[MACE-MPA-0 (machine-learned potential)] cubic CsSe2O6 (space group Fd-3m): G_Hill = 66.79 GPa, isotropic Young's modulus in the Voigt–Reuss–Hill (VRH) scheme = 163.8 GPa, single-crystal elastic constant C11 = 181.9 GPa, single-crystal elastic constant C12 = 58.56 GPa, single-crystal elastic constant C44 = 70.43 GPa, polycrystalline Poisson's ratio ν (Hill average) = 0.226
[PET-OMat-S (machine-learned potential)] monoclinic Ti2CoCu (space group Pm): G_Hill = 24.50 GPa, isotropic Young's modulus in the Voigt–Reuss–Hill (VRH) scheme = 69.48 GPa, polycrystalline Poisson's ratio ν (Hill average) = 0.418, isotropic aggregate VP = 5.131 km/s, transverse sound velocity vt of the polycrystalline aggregate = 1.928 km/s, Debye temperature (elastic) = 271.9 K
[SevenNet-0 (machine-learned potential)] orthorhombic SnGeO2Te2 (space group Cmmm): G_Hill = 24.25 GPa, isotropic Young's modulus in the Voigt–Reuss–Hill (VRH) scheme = 64.69 GPa
[PET-OMat-S (machine-learned potential)] tetragonal PtIn2 (space group I4/mcm), at the lattice parameters of PtTl2: G_Hill = 12.95 GPa, isotropic Young's modulus in the Voigt–Reuss–Hill (VRH) scheme = 35.39 GPa, single-crystal elastic constant C11 = 70.58 GPa, single-crystal elastic constant C12 = 26.46 GPa, single-crystal elastic constant C13 = 25.15 GPa, single-crystal elastic constant C33 = 109.1 GPa